Within HSE, tetragonal Al2SiTe in I-42d, #122 is found to have a net spin moment of 0.0 Bohr magnetons per atom.
Within r2SCAN+rVV10, orthorhombic Ta8WOsSb2 (tantalum tungsten osmium antimonide) in Pmm2, #25 is found to have a calculated band gap of 0.0 eV.